Simulation summary

Compound & Space group & System & Theory & Remark & Result \\
\hline
cubic BN & F-43m, cubic & (C(N)–Mg(B)) defect complex, q = +1, S = 1/2, approximately C1 symmetry & HSE06 hybrid DFT & probably depends on the cell's size & net spin magnetization summed over all B sites -0.01 electrons; net spin magnetization summed over all C sites 0.02 electrons; net spin magnetization summed over all Mg sites 0.02 electrons; net spin magnetization summed over all N sites 0.98 electrons \\
4H-SiC & P63mc & B on Si's site next to Sc on Si's site, 4H polytype, charge -1, spin 1/2, on the hexagonal site of Si and the quasi-cubic site of Si, about Cs symmetry & DD-PBE0 on HSE06 geometries & - & net spin magnetization summed over all B sites 0.00 electrons; net spin magnetization summed over all C sites 0.86 electrons; net spin magnetization summed over all Sc sites 0.11 electrons; net spin magnetization summed over all Si sites 0.04 electrons \\
α-quartz SiO2 & P3221, trigonal & (B(Si)–Na(i)) defect complex, q = -1, S = 1/2, approximately C1 symmetry & DD-PBE0 on HSE06 geometries & this charge is never the stable one & net spin magnetization summed over all B sites 0.00 electrons; net spin magnetization summed over all Na sites 0.00 electrons; net spin magnetization summed over all O sites 0.45 electrons; net spin magnetization summed over all Si sites 0.55 electrons \\